{"formula": "Si(001)-(2×1) surface terminated with hydrogen except at the reaction site", "case": "band of the symmetric Ge-H stretch of GeH3 bonded to Sn (one mode per cell) at the reacting site after the step Ge2H6(g) → GeH3* + GeH3* (at the two atoms of one dimer (bare Si and bare Sn)), supercell cross-section 2.4 nm²", "xc": "PBEsol", "remark": "not checked against measurements; the product may have lower forms; rough, from few k-points", "infrared band strength per cell, summed over the two in-plane axes [km/mol]": 34}
{"formula": "(101) surface of α-cristobalite SiO2 with 4.9 Q³ silanols/nm²", "case": "band of the O-H stretch of OH bonded to Hf (the 3rd highest in wavenumber of 3 such; one mode per cell) at the reacting site after the step O-Hf(C5H5)(OH)2* + H2O → O-Hf(OH)3* + CpH (earlier: HfCp(NMe2)3 binds at O-H and loses NMe2 as HNMe2, then H2O replaces the grafted group's NMe2 with OH, releasing HNMe2 (twice)), supercell cross-section 1.6 nm²", "xc": "r²SCAN+rVV10", "remark": "not checked against measurements; the product may have lower forms", "IR intensity per cell with the field normal to the surface [km/mol]": 14}
{"formula": "amorphous InGaZnO4 surface carrying 6.9 × 10¹⁴ OH/cm²", "case": "band of the bend of OH bonded to Ga (one mode per cell) at the reacting site after the step O-SiH3* + H2O → O-SiH2(OH)* + H2 (earlier: SiH3(NiPr2) binds at O-H and loses NiPr2 as HNiPr2), supercell cross-section 1.2 nm²", "xc": "PBEsol", "remark": "not checked against measurements; one small patch, and a learned potential made the glass; the product may have lower forms; rough, from few k-points", "infrared band strength per cell, summed over the two in-plane axes [km/mol]": 120}
{"formula": "clean Mo(110) surface", "case": "band of the C-H stretch of CH bonded to two C and two Mo (4 modes per cell) at the reacting site after the step RuCp2 → Ru(C5H5)* + C5H5*, supercell cross-section 1.1 nm²", "xc": "PBEsol", "remark": "not checked against measurements; the product may have lower forms", "IR intensity per cell with the field normal to the surface [km/mol]": 0.6}
{"formula": "β-Si3N4(0001) (NH2: 6.0 nm⁻², NH: 6.0 nm⁻²)", "case": "band of the N-H stretch of weakly hydrogen-bonded NH bonded to two Si (one mode per cell) at the reacting site after the step N-H* + Hf(OMe)4 → N-Hf(OMe)3* + MeOH, supercell cross-section 1.5 nm²", "xc": "r²SCAN+rVV10", "remark": "not checked against measurements; the product may have lower forms", "IR intensity per cell with the field normal to the surface [km/mol]": 12}
{"formula": "Ir(111)-(2×2)-O (fcc hollow, 1/4 ML)", "case": "band of the bend of CH bonded to two C and Pt (mixed with the C-C stretch of CH bonded to two C and Pt; the highest in wavenumber of 6 such; one mode per cell) at the reacting site after the step Pt(MeCp)Me3 → C9H15Pt* + H* (Pt(MeCp)Me3 dissociates at a C-H bond of the ring's methyl), supercell cross-section 1.0 nm²", "xc": "rev-vdW-DF2", "remark": "not checked against measurements; the product may have lower forms", "IR intensity per cell with the field normal to the surface [km/mol]": 0.1}
{"formula": "clean Ru(0001) surface", "case": "band of the C-C stretch of CH bonded to two C and Ru (mixed with the skeletal bend at Ru bonded to two C and 9 Ru; the 4th highest in wavenumber of 5 such; one mode per cell) at the reacting site after the step RuCp2 → Ru(C5H5)* + C5H5*, supercell cross-section 1.0 nm²", "xc": "rev-vdW-DF2", "remark": "not checked against measurements; the product may have lower forms", "IR intensity per cell with the field normal to the surface [km/mol]": 1.2}
{"formula": "hydroxylated (001) surface of monoclinic HfO2 with 7.6 bridging OH groups per nm²", "case": "band of the antisymmetric Hf-O stretch of O bonded to two Hf and Mo (mixed with the Hf-O stretch of O bonded to two Hf and Mo; antisymmetric Mo-O stretch of O bonded to two Hf and Mo; the lower in wavenumber of 2 such; one mode per cell) at the reacting site after the step O-H* + O-MoO2Cl* → (O)2MoO2* + HCl (earlier: MoO2Cl2 binds at O-H and loses Cl as HCl), supercell cross-section 1.1 nm²", "xc": "r²SCAN+rVV10", "remark": "not checked against measurements; the product may have lower forms; less sure, as it couples to atoms that were held", "IR intensity per cell with the field normal to the surface [km/mol]": 5.0}